Simulation summary

MnAl [P4/mmm], (101) surface, 6.4 Å film by HISS (remark: doubtful) -> vacuum work function 4.6 eV
Ni3Cu7 [C2/m], (010) surface, 7.1 Å film by LDA -> vacuum work function 5.1 eV
Mo2P3As [Cm, monoclinic], (010) slab, 4.7 Å film by PBEsol -> vacuum work function 4.4 eV
Rh5Ni, (110)-cut slab, about 8 Å thick ({100} on the underlying cubic axes), with Co for the outermost Ni by HISS (remark: doubtful) -> vacuum work function 4.4 eV